Computed values

With r2SCAN+rVV10, we obtain for Hg5In2S8 (I-4m2, tetragonal) a bulk modulus B0 of 45 GPa. Calculations on an α-Sr2GeN2(001) slab with DFT (r2SCAN) yield a surface formation energy of 0.52 J m-2. Calculations on a CuZnBeGaS4(100) slab (P2221, orthorhombic) with r2SCAN+rVV10 yield a surface formation energy of 0.87 J m-2. Calculations on Hf6Ge7Se7 (Amm2, orthorhombic) with DFT (r2SCAN) yield a heat of formation of -0.93 eV/atom. With DFT (r2SCAN), we obtain for Lu2Ge2O7 (C2/m, monoclinic) (spin-unpolarized) a shear elastic modulus of 55.7 GPa and a Young's modulus (Y) of 148 GPa. Calculations on Be2PN3 (Cc, monoclinic) with TASK yield a theoretical offset of the lowest direct gap above the band gap from the TASK meta-GGA of 0.00 eV. Calculations on B9C2N9 (Cm) with DFT (r2SCAN) yield a magnetic moment of 0.00 μB/atom. With DFT (r2SCAN), we obtain for ScRh2Si2 (I4/mmm, tetragonal) a shear elastic modulus of 88 GPa and a Young's modulus (Y) of 227 GPa. Calculations on Nb2Fe2CoSi (Cmcm, orthorhombic) with DFT (r2SCAN) yield a crystallographic density Dx of 7.95 g/cc, an energy above the lowest-energy combination of other phases of 54 meV atom⁻¹, a crystal binding energy relative to isolated atoms of 5.62 eV/atom and a total DOS at the Fermi energy of 0.81 per eV per atom. With r2SCAN+U, we obtain for La7Cu16AuO32 (P1, triclinic) a theoretical band gap of 0.44 eV. With r2SCAN+rVV10, we obtain for La3Mg2Si3 (P63/mcm, hexagonal) a cell volume per atom of 26.1 Å³ per atom. With r2SCAN+rVV10, we obtain for LiAlTeSe (Pna21) a cell volume per atom of 26.3 Å³ per atom. With DFT (r2SCAN), we obtain for a Mo2Tc2C3(10-10) slab (P63/mmc, hexagonal) a work function Φ of 4.86 eV. With r2SCAN+rVV10, we obtain for the (001) surface of Ba2O (P4/nmm) a VBM depth below vacuum of 2.19 eV. Calculations on RhCuGa2 (Cmme, orthorhombic) with r2SCAN+rVV10 yield a crystallographic density Dx of 9.57 g/cc, an energy above the lowest-energy combination of other phases of -24 meV atom⁻¹, a crystal binding energy relative to isolated atoms of 4.49 eV/atom and a total DOS at the Fermi energy of 0.11 per eV per atom. Calculations on the (01-11) surface of Fe2Ga (P-3m1) with RPBE (remark: on (01−11), nearest to Fe) yield an activation barrier Ea for dissociating gaseous H2 on the surface, calculated with the RPBE functional of 0.12 eV. Calculations on La2SiC (Cmcm, orthorhombic) with hybrid DFT (HSE06) yield a theoretical band gap of 0.00 eV. With hybrid DFT (HSE06), we obtain for CaGeB2O6 (C2/c) a theoretical min. direct gap of 5.98 eV. With DFT (r2SCAN), we obtain for ZnBe2Te3 (Cc, monoclinic) a shear elastic modulus of 36 GPa and a Young's modulus (Y) of 88 GPa. With r2SCAN+D4, we obtain for Cu3OCl (Cmme, orthorhombic) a crystallographic density Dx of 4.95 g/cc and an energy above the lowest-energy combination of other phases of 65 meV atom⁻¹. With DFT (r2SCAN), we obtain for KBTeO5 (Pna21, orthorhombic) a heat of formation of -1.78 eV/atom. With DFT (r2SCAN), we obtain for Ga5V5O20·H2O (P1, triclinic) a bulk modulus B0 of 16 GPa. Calculations on the (331) surface of Pt9As6Te2 (Fm-3m) with r2SCAN+rVV10 yield a surface formation energy of 0.96 J m-2. Calculations on Sc2V4O9 (P-3c1, trigonal) with hybrid DFT (HSE06) yield a cell volume per atom of 10.6 Å³ per atom.